## CaF₆NaY (#143)
DD-RSH-CAM with spin-orbit coupling results
computed Eg^dir − Eg (DD-RSH-CAM): 0.00 eV

## Br₃PSr₃ (#221)
DD-RSH-CAM with spin-orbit coupling results
computed Eg^dir − Eg (DD-RSH-CAM): 0.00 eV

## GaLiO₂ (#92)
DD-RSH-CAM with spin-orbit coupling results
computed Eg^dir − Eg (DD-RSH-CAM): 0.00 eV

## BaF₆Si (#216)
DD-RSH-CAM with spin-orbit coupling results
computed Eg^dir − Eg (DD-RSH-CAM): 0.00 eV

## ClPSr₂ (#166)
DD-RSH-CAM with spin-orbit coupling results
computed Eg^dir − Eg (DD-RSH-CAM): 0.18 eV

## Bi₂Cl₉Cs₃ (#164)
DD-RSH-CAM with spin-orbit coupling results
computed Eg^dir − Eg (DD-RSH-CAM): 0.14 eV

## ZnAl2S4 (P3m1)
DD-RSH-CAM with spin-orbit coupling results
computed Eg^dir − Eg (DD-RSH-CAM): 0.46 eV

## BaHfNa₂O₈Si₂ (#147)
DD-RSH-CAM with spin-orbit coupling results
computed Eg^dir − Eg (DD-RSH-CAM): 0.04 eV

## BaH₄N₂ (#12)
DD-RSH-CAM with spin-orbit coupling results
computed Eg^dir − Eg (DD-RSH-CAM): 0.03 eV

## Ag2CdGeS4 (I-42m)
DD-RSH-CAM with spin-orbit coupling results
computed Eg^dir − Eg (DD-RSH-CAM): 0.00 eV

## BiBr₆KRb₂ (#87)
DD-RSH-CAM with spin-orbit coupling results
computed Eg^dir − Eg (DD-RSH-CAM): 0.00 eV

## BNaO₈S₂ (#82)
DD-RSH-CAM results
computed Eg^dir − Eg (DD-RSH-CAM): 0.16 eV

## CdClS₂Sb (#62)
DD-RSH-CAM with spin-orbit coupling results
computed Eg^dir − Eg (DD-RSH-CAM): 0.10 eV

## LuGeSe3 (R-3)
DD-RSH-CAM with spin-orbit coupling results
computed Eg^dir − Eg (DD-RSH-CAM): 0.09 eV

## GeHg₂S₄ (#82)
DD-RSH-CAM with spin-orbit coupling results
computed Eg^dir − Eg (DD-RSH-CAM): 0.00 eV

## S₃SbTl₃ (#160)
DD-RSH-CAM with spin-orbit coupling results
computed Eg^dir − Eg (DD-RSH-CAM): 0.25 eV

## KBaBiCl6 (P-31c)
DD-RSH-CAM with spin-orbit coupling results
computed Eg^dir − Eg (DD-RSH-CAM): 0.00 eV

## LuMg2TaN4 (P2/c)
DD-RSH-CAM with spin-orbit coupling results
computed Eg^dir − Eg (DD-RSH-CAM): 0.00 eV

## AgBiI4 (P2/m)
DD-RSH-CAM with spin-orbit coupling results
computed Eg^dir − Eg (DD-RSH-CAM): 0.03 eV

## AgBSe₂ (#122)
DD-RSH-CAM with spin-orbit coupling results
computed Eg^dir − Eg (DD-RSH-CAM): 0.01 eV

## wurtzite-derived orthorhombic N₂SnZn (#33)
DD-RSH-CAM with spin-orbit coupling results
computed Eg^dir − Eg (DD-RSH-CAM): 0.00 eV

## AlLi₃S₃ (#5)
DD-RSH-CAM results
computed Eg^dir − Eg (DD-RSH-CAM): 0.20 eV

## rocksalt CsH (#225)
DD-RSH-CAM with spin-orbit coupling results
computed Eg^dir − Eg (DD-RSH-CAM): 0.00 eV

## calcite-type AlBO₃
DD-RSH-CAM results
computed Eg^dir − Eg (DD-RSH-CAM): 0.11 eV

## As₇K₂Rb (#2)
DD-RSH-CAM with spin-orbit coupling results
computed Eg^dir − Eg (DD-RSH-CAM): 0.00 eV

## K2Li3InTe4 (P42/nnm)
DD-RSH-CAM with spin-orbit coupling results
computed Eg^dir − Eg (DD-RSH-CAM): 0.00 eV

## AsBaHMg (#156)
DD-RSH-CAM with spin-orbit coupling results
computed Eg^dir − Eg (DD-RSH-CAM): 0.44 eV